Computed values

Q: What does GW (G₀W₀@PBE) give for hexagonal AsLi3 (space group P63/mmc) (constrained to the Li3Sb lattice)?
A: The calculated energy band gap is 1.35 eV.

Q: What does PET-OMat-S (machine-learned potential) give for orthorhombic NbNiSi2 (space group Pmm2) (remark: without LO-TO splitting)?
A: The highest Γ-point phonon frequency is 442 1/cm.

Task: estimate the PET-OMat-S (machine-learned potential) result for hexagonal GeSe (space group P63mc) (at 2 gigapascals).
Answer: H − H_B1 153.9 meV per atom

Task: estimate the PBE result for trigonal AlGaP2 (space group P3m1) ([11-20] axis strained uniaxially by -0.75%).
Answer: harmonic mean of the directional hole effective masses 0.312 mₑ, energy relative to the unstrained structure 0.506 meV per atom and uniaxial normal stress (compression negative) -0.984 GPa